{"compound": "gas-phase electron-impact dissociative ionization In(allyl) + e⁻ → allyl⁺ + In + 2e⁻", "method": "ωB97M-V//ωB97X-D3(BJ)", "remark": "not checked against measurements; a structure keeps a stray imaginary mode", "thermodynamic threshold energy at 0 K [eV]": 9.89}
{"compound": "the gas-phase dissociative electron attachment e⁻ + Ir(CO)(NO) → Ir(NO)⁻ + CO", "method": "PBE0-D3(BJ)//ωB97X-D3(BJ)", "remark": "not checked against measurements", "thermodynamic threshold energy at 0 K [eV]": 1.25}
{"compound": "the gas-phase dissociative ionization e⁻ + WHCl → WCl⁺ + H + 2 e⁻", "method": "r²SCAN-D4//ωB97X-D3(BJ)", "remark": "not checked against measurements", "thermodynamic threshold energy at 0 K [eV]": 10.94}
{"compound": "gas-phase EI fragmentation TiHF3 + e⁻ → [TiHF2]⁺ + F + 2e⁻", "method": "B2GP-PLYP-D3(BJ)//ωB97X-D3(BJ)", "remark": "not checked against measurements", "thermodynamic threshold energy at 0 K [eV]": 14.93}
{"compound": "the gas-phase dissociative electron attachment e⁻ + SnF4(SMe2) → SnF3(SMe2)⁻ (as loosely held pieces) + F", "method": "r²SCAN-D4//ωB97X-D3(BJ)", "remark": "not checked against measurements", "thermodynamic threshold energy at 0 K [eV]": 1.15}
{"compound": "the gas-phase dissociative electron attachment e⁻ + CoCp(CO)(N2) → Co(CO)(N2)⁻ + Cp", "method": "r²SCAN-D4//ωB97X-D3(BJ)", "remark": "not checked against measurements; the double hybrid and the other functionals disagree; a ground state's spin is unsure", "thermodynamic threshold energy at 0 K [eV]": 2.38}
{"compound": "Cl atom elimination from GeCl3(NiPr2) upon gas-phase electron capture to leave the GeCl2(NiPr2)⁻ anion", "method": "r²SCAN-D4//ωB97X-D3(BJ)", "remark": "not checked against measurements", "thermodynamic threshold energy at 0 K [eV]": 0.77}
{"compound": "F atom elimination from CF3CH2CHF2 upon gas-phase electron capture to leave the CF3CH2CHF⁻ anion", "system": "parent molecule: 1,1,1,3,3-pentafluoropropane", "method": "r²SCAN-D4//ωB97X-D3(BJ)", "remark": "not checked against measurements", "thermodynamic threshold energy at 0 K [eV]": 4.37}
{"compound": "gas-phase dissociative ionization e⁻ + ZrCpCl2 → ZrCl2⁺ + Cp + 2 e⁻", "method": "PBE0-D3(BJ)//ωB97X-D3(BJ)", "remark": "not checked against measurements", "thermodynamic threshold energy at 0 K [eV]": 11.93}
{"compound": "the gas-phase dissociative electron attachment e⁻ + CoHCl → CoCl⁻ + H", "method": "CCSD(T)//ωB97X-D3(BJ)", "remark": "not checked against measurements", "thermodynamic threshold energy at 0 K [eV]": 1.28}
{"compound": "gas-phase reaction e + GeO(OH)2 → Ge(OH)2 + O⁺ + 2e", "method": "r²SCAN-D4//ωB97X-D3(BJ)", "remark": "not checked against measurements", "thermodynamic threshold energy at 0 K [eV]": 17.28}
{"compound": "F⁻ production by DEA to gas-phase AlFBr with AlBr as the neutral fragment", "method": "B2GP-PLYP-D3(BJ)//ωB97X-D3(BJ)", "remark": "not checked against measurements", "thermodynamic threshold energy at 0 K [eV]": 1.30}
{"compound": "the gas-phase dissociative electron attachment e⁻ + Zn(NH2)2 → Zn(NH2) + NH2⁻", "method": "ωB97M-V//ωB97X-D3(BJ)", "remark": "not checked against measurements", "thermodynamic threshold energy at 0 K [eV]": 2.98}
{"compound": "ion-pair production in the gas phase (e + IrH(PF3) → Ir(PF3)⁺ + H⁻ + e)", "method": "r²SCAN-D4//ωB97X-D3(BJ)", "remark": "not checked against measurements; includes a large, rough spin-orbit shift", "thermodynamic threshold energy at 0 K [eV]": 10.44}
{"compound": "the gas-phase dissociative electron attachment e⁻ + SnCl3(NMe2) → SnCl2(NMe2)⁻ + Cl", "method": "ωB97M-V//ωB97X-D3(BJ)", "remark": "not checked against measurements", "thermodynamic threshold energy at 0 K [eV]": 0.16}
{"compound": "the gas-phase ion-pair formation e⁻ + Hf(NEtMe) → Hf⁺ + NEtMe⁻ + e⁻", "method": "r²SCAN-D4//ωB97X-D3(BJ)", "remark": "not checked against measurements; an atom's spin-orbit lowering may be too small", "thermodynamic threshold energy at 0 K [eV]": 9.85}
{"compound": "the gas-phase dissociative electron attachment e⁻ + Si(NHMe) → Si + NHMe⁻", "method": "r²SCAN-D4//ωB97X-D3(BJ)", "remark": "not checked against measurements", "thermodynamic threshold energy at 0 K [eV]": 3.79}
{"compound": "the gas-phase dissociative ionization e⁻ + W(NtBu)2(NMe2) → W(NtBu)(NMe2)⁺ + NtBu + 2 e⁻", "method": "r²SCAN-D4//ωB97X-D3(BJ)", "remark": "not checked against measurements; a ground state's spin is unsure", "thermodynamic threshold energy at 0 K [eV]": 11.79}
{"compound": "gas-phase dissociative ionization e⁻ + SnCl3(acac) → SnCl3⁺ + acac + 2 e⁻", "system": "acac: acetylacetonato", "method": "ωB97M-V//ωB97X-D3(BJ)", "remark": "not checked against measurements", "thermodynamic threshold energy at 0 K [eV]": 11.76}
{"compound": "gas-phase dissociative ionization e⁻ + SiCl2(OMe2) → SiCl2 + Me2O⁺ + 2 e⁻", "method": "CCSD(T)//ωB97X-D3(BJ)", "remark": "not checked against measurements", "thermodynamic threshold energy at 0 K [eV]": 10.58}
{"compound": "the gas-phase dissociative electron attachment e⁻ + HiPr-fmd → (CH3)2CHNHCHNC(CH3)2 + H⁻", "system": "parent molecule: N,N'-diisopropylformamidine", "method": "ωB97M-V//ωB97X-D3(BJ)", "remark": "not checked against measurements", "thermodynamic threshold energy at 0 K [eV]": 2.83}
{"compound": "O⁻ production by DEA to gas-phase SnOF with SnF as the neutral fragment", "method": "ωB97M-V//ωB97X-D3(BJ)", "remark": "not checked against measurements", "thermodynamic threshold energy at 0 K [eV]": 1.96}
{"compound": "the gas-phase dissociative ionization e⁻ + Ru(O2CH) → Ru + O2CH⁺ (rearranged) + 2 e⁻", "method": "CCSD(T)//ωB97X-D3(BJ)", "remark": "not checked against measurements; an atom's spin-orbit lowering may be too small", "thermodynamic threshold energy at 0 K [eV]": 11.28}
{"compound": "gas-phase reaction e + SiF4(NH3) → SiF3(NH3) + F⁺ + 2e", "method": "r²SCAN-D4//ωB97X-D3(BJ)", "remark": "not checked against measurements", "thermodynamic threshold energy at 0 K [eV]": 24.21}